First-principles data

- Li2GeO3 (space group Cmc21), (100) surface, 14.4 Å film: DFT-PBEsol surface energy 0.59 J/m2
- Bi<sub>2</sub>GaSbTe<sub>6</sub> (space group Cm, No. 8): DFT-r2SCAN density 6.818 g/cm³, mean distance to the nearest neighbour 2.877 Å, lattice constant a 18.73 Å, lattice constant b 4.346 Å, lattice constant c 8.338 Å, β of the conventional cell 99.25 °
- titanium monosilicide (TiSi) (space group Cmmm, No. 65), (100) facet, slab thickness = 9.0 Å: DFT-PBEsol work function 3.93 eV
- Na2PS3 (space group C2/m), (110) surface, 11.1 Å film: DFT-PBEsol ionization energy 4.98 eV
- CuAl<sub>5</sub>, (001) surface slab, approximately 13 Å thick, {111} in cubic notation: DFT (LDA) density of states within about 0.2 eV of the Fermi level 0.384 states/eV per atom
- Ta<sub>2</sub>NbGe<sub>6</sub> (space group C222, No. 21), point defect Al<sub>Ge</sub> (next to 5 Ge, 3 Nb and 2 Ta), 1 of 24 replaced: DFT-PBE density of states within about 0.4 eV of the Fermi level 0.344 states/eV per atom
- RbSrAu<sub>10</sub> (space group P6/mmm, No. 191): DFT (LDA) formation energy -0.31 eV/atom
- LiAc<sub>4</sub>HgGe<sub>2</sub> (space group R-3m, No. 166), point defect Ba<sub>Ac</sub> (8-fold site), Ba doping level: 6.25%: rev-vdW-DF2 density of states within about 0.4 eV of the Fermi level 0.862 states/eV per atom